Computed values

formula  symmetry  system  method  result
Nb3S4Se2  -  two-dimensional crystal  PBE  avg. NN distance r_NN 2.508 Å; vertical height h between the lowest and highest atoms 3.295 Å; a-axis lattice constant 5.863 Å; mean distance between the niobium site and the 6 closest atoms 2.526 Å
MgH4O2Cl2  C2/m  +3.38% shear strain between [001] and [010]  PBE  avg. NN distance r_NN 1.368 Å; smallest first-neighbour distance of chlorine 2.182 Å; maximum distance from Cl to its first-shell neighbors 2.233 Å
CaGa4O7  C2/c  -3% uniaxial strain along [001], other dimensions held  PBE  avg. NN distance r_NN 1.878 Å; smallest first-neighbour distance of gallium 1.816 Å; maximum distance from Ga to its first-shell neighbors 1.899 Å
tetragonal BCaNi6Zr  P4mm  cell parameters taken from CaZrPt6B  PBEsol  avg. NN distance r_NN 2.410 Å; first-shell ⟨d⟩ at the Ni site 2.769 Å